First-principles data

r2SCAN+rVV10 gives antipolar o-ZrO2 (Pbca) with Ce substituted at 6.25% of the cation sites (-3% biaxial strain relative to the polar phase's (111) plane, lowest-energy orientation for this phase, one Zr30Ce2O64 SQS cell) an effective coordination number of Ce of 6.7, an average bond length of Ce of 2.240 Å, an effective coordination number of Zr of 6.8, an average bond length of Zr of 2.130 Å, an effective coordination number of O of 3.4 and an average bond length of O of 2.133 Å.